First-principles data

H-terminated Si(100)-(2×1) (initially one H per dimer atom) with 5.1 H atoms per nm² replaced by F, recoil ejection of F from the surface, kick along the outward normal to the F atom, which has 1 F-Si bond to the surface and is outermost, 1.18 nm² cell at 0 K, one trajectory after a recoil of 6.846 eV by r2SCAN molecular dynamics -> strongest attractive force pulling the fluorine atom back towards the surface 4.07 eV/Å, displacement of F along the outward surface normal at the maximum restoring force 0.45 Å, outgoing angle θ_out measured from the normal as the F gets clear of the surface 18 degrees, E_kin,∥(F) on clearing the surface 0.07 eV, lattice kinetic energy as the departing F atom clears the slab 0.33 eV, greatest atomic displacement in the substrate at the instant the recoiling F escapes 0.47 Å